DFT results

According to MACE-MPA-0 (machine-learned potential), a neutral Te vacancy (V_Te) (site 2 of 3) in a sheet of GeSc2SeTe3 (28-atom supercell, referenced to the pure elements) has a formation enthalpy of 3.24 eV.
At the DFT-PBE level, neutral antisite As on the Al sublattice (As_Al) (next to 4 P) in ordered AlP0.5As0.25Sb0.25 in No. 160 (32-atom supercell, referenced to the pure elements) shows a formation enthalpy of 2.29 eV.
According to MACE-MPA-0 (machine-learned potential), a neutral Th vacancy (V_Th) in Th2Co17 in No. 166 (38-atom host supercell, Co-rich regime) has a formation enthalpy of 4.09 eV.
According to DFT-PBEsol, a neutral Ga vacancy (V_Ga) in GaN (36-atom host supercell, N-rich regime) (remark: doubtful) has a formation enthalpy of 6.29 eV.
According to DFT-PBE, neutral antisite Sb on the In sublattice (Sb_In) in InSbTe3 in No. 2 (30-atom supercell, referenced to the pure elements) has a formation enthalpy of 0.45 eV.
At the PET-OMat-S (machine-learned potential) level, a neutral Ta vacancy (V_Ta) in rock-salt TaC in No. 225 (32-atom host supercell, C-rich regime) shows a formation enthalpy of 2.26 eV.
According to DFT (LDA), a neutral Ge vacancy (V_Ge) (site 1 of 2) in ordered Ge0.75Si0.25O2 in No. 10 (48-atom supercell, referenced to the pure elements) (remark: doubtful: it includes the strain energy of another functional's geometry) has a formation enthalpy of 12.08 eV.
At the DFT-r2SCAN level, a neutral Ag vacancy (V_Ag) (site 5 of 5) in Ag4In in No. 187 (40-atom host supercell, In-rich regime) (remark: doubtful: it includes the strain energy of another functional's geometry) shows a formation enthalpy of 0.80 eV.